First-principles data

Task: estimate the r²SCAN+rVV10 result for a (102)-oriented chalcopyrite cadmium silicon arsenide surface.
Answer: surface energy 0.8 J/m²

Q: What does HSE06 hybrid DFT give for Sr3LaV3O10 (P4/mmm)?
A: The calculated band gap is 0.0 eV.

Task: estimate the r2SCAN meta-GGA result for CoRu (Pmma).
Answer: shear modulus 132 GPa and Young's modulus 336 GPa

Q: What does r²SCAN+U give for La16Ni7TiIr8O48 (P-1)?
A: The density is 8.33 g/cm³, the energy above competing phases is 10 meV/atom and the states at Fermi level is 0.28 per eV per atom.

Task: estimate the r²SCAN+rVV10 result for a (001)-oriented Ba3Sn2 surface (P4/mbm).
Answer: surface energy 0.7 J/m²

Q: What does the study of adsorption in HSE06+D4 (starting from r²SCAN's structures) give for the (101) surface of PbGaO(BO3) (Pnma)?
A: The adsorption energy of H by HSE06+D4 is 0.214 eV.

Q: What does r²SCAN+rVV10 give for a (10-12)-oriented YAgSn surface (P63mc)?
A: The surface energy is 1.3 J/m².

Q: What does r²SCAN+rVV10 give for a (001)-oriented K3Hg8In3 surface (Immm)?
A: The work function is 3.0 eV.

Q: What does r²SCAN+U give for GdMo5O8 (P21/c)?
A: The largest atomic moment is 6.87 μB, the magnetisation is 0.00 T and the lead of parallel spins over the best other order is -269 meV per magnetic atom.

Task: estimate the HSE06 hybrid DFT result for Ba3NF3 (P21/m).
Answer: calculated band gap 2.3 eV

Task: estimate the r2SCAN meta-GGA result for Ca3Ga2O6 (I4/mmm).
Answer: formation energy -2.7 eV per atom

Q: What does r²SCAN with the RPA's correction give for a neutral carbon vacancy in Ta2NbC2 (C2/c)?
A: The energy of a vacancy of the most electronegative element with the RPA's correction is 2.35 eV.

Q: What does r2SCAN meta-GGA give for a (211)-oriented Y2CdIn surface (Fm-3m)?
A: The work function is 3.4 eV.

Task: estimate the the study of doping limits (r²SCAN, against HSE06's band edges) result for LiGeTaO5 (C2/c).
Answer: n-type doping limit below the conduction-band bottom 1.58 eV

Q: What does DD-r²SCANH with spin-orbit coupling give for Li2BaP2 (I4/mmm)?
A: The excess of the least direct gap over the band gap by DD-r2SCANH is 0.09 eV.

Q: What does r2SCAN meta-GGA give for a (110)-oriented Nb5Sn surface (Cmmm)?
A: The work function is 4.4 eV.

Task: estimate the r2SCAN meta-GGA result for the (100) surface of In3AlP4 (P-43m).
Answer: surface energy 1.0 J/m²

Q: What does r²SCAN+rVV10, against HSE06's band edges give for Ti on As's site in As16S17 (P1)?
A: The defect's donor level, below the conduction-band bottom is 1.76 eV, the defect's acceptor level, above the valence-band top is 1.35 eV, the defect's deepest level, from the nearer band edge is 1.18 eV, the peak of the defect's emission is 0.88 eV and the defect's classical barrier to capture is 0.41 eV.

Task: estimate the r²SCAN+rVV10, averaged at 300 K result for ordered Ga1.75Al0.25O3 (P-1).
Answer: mean hole mass 4.02 mₑ

Task: estimate the r²SCAN, against HSE06's band edges result for copper incorporated on the zinc sublattice in ordered Mg0.125Zn0.875O (P3m1).
Answer: defect's donor level, below the conduction-band bottom 1.85 eV, defect's acceptor level, above the valence-band top 2.67 eV and defect's deepest level, from the nearer band edge 0.97 eV

Task: estimate the r²SCAN+rVV10 result for Cs2Zn3S4 (Ibam).
Answer: volume 25 Å³ per atom

Q: What does r2SCAN meta-GGA give for ScInIrO6 (P321)?
A: The formation energy is -1.9 eV per atom.

Task: estimate the r2SCAN meta-GGA result for HfTeO5 (Cc).
Answer: volume 12 Å³ per atom

Q: What does HSE06 hybrid DFT give for thorium titanate (ThTi2O6) (C2/c)?
A: The calculated band gap is 5.0 eV.